DFT results

NiAs-type palladium antimonide, +3% biaxial strain in the (10-10) plane by DFT-PBE (remark: doubtful) -> strain energy 12.21 meV/atom
Al6N5P in P3m1, trigonal, on the lattice of Ga6N5P by AM05 -> computed bandgap energy 0.00 eV
α-quartz silica in P3121, trigonal, +2% uniaxial strain along [0001] by SevenNet-l3i5 (machine-learned potential) -> strain energy 1.415 meV/atom, uniaxial stress (+ tensile, − compressive) 1.688 GPa
RbYV2O6 in P4/mmm, tetragonal by DFT-PBE -> net spin moment 0.19 μB/atom